{"compound": "rhombohedral TiZrCrMo₃", "space_group": "R3m, #160", "method": "DFT-PBEsol", "density of states within about 0.2 eV of the Fermi level [states/eV per atom]": 0.601, "shear modulus (Hill average) [GPa]": 61.40, "Young's modulus (Hill average) [GPa]": 167.3, "elastic constant C11 [GPa]": 300.4, "elastic constant C12 [GPa]": 166.0, "elastic constant C13 [GPa]": 154.8}
{"compound": "monoclinic ordered TiS₀.₅Se₁.₅", "space_group": "Pm, #6", "system": "+1.5% uniaxial strain along [100]", "method": "rVV10", "density of states within about 0.2 eV of the Fermi level [states/eV per atom]": 0.266, "energy relative to the unstrained cell [meV/atom]": 0.501, "uniaxial stress, positive in tension [GPa]": 0.514}
{"compound": "cubic TiPdNiAl", "space_group": "F4̄3m, #216", "method": "OFR2", "density of states within about 0.2 eV of the Fermi level [states/eV per atom]": 0.836, "mean Fermi velocity [10⁵ m/s]": 3.201}
{"compound": "cubic La₂GaGe", "space_group": "Fm3̄m, #225", "method": "DFT-PBEsol", "density of states within about 0.2 eV of the Fermi level [states/eV per atom]": 0.735, "mean Fermi velocity [10⁵ m/s]": 4.229, "Drude plasma energy (mean over directions) [eV]": 4.297, "resistivity times mean free path, ρλ (mean over directions) [10⁻¹⁶ Ω m²]": 15.52}
{"compound": "BaNaMg2In2", "space_group": "P-3m1", "system": "on the lattice of BaCaMg2In2", "method": "DFT (LDA)", "density of states within about 0.2 eV of the Fermi level [states/eV per atom]": 0.669}
{"compound": "cubic La₂AuGe", "space_group": "Fm3̄m, #225", "method": "DFT (LDA)", "density of states within about 0.2 eV of the Fermi level [states/eV per atom]": 1.159, "mean Fermi velocity [10⁵ m/s]": 2.585}
{"compound": "tetragonal CaTi₂Ir₂", "space_group": "I4/mmm, #139", "system": "at 7.5 GPa", "method": "DFT (LDA)", "density of states within about 0.2 eV of the Fermi level [states/eV per atom]": 0.804}
{"compound": "tetragonal BaPt₂Zn₂", "space_group": "I4/mmm, #139", "system": "at 2 GPa", "method": "DFT-PBEsol", "density of states within about 0.2 eV of the Fermi level [states/eV per atom]": 0.379}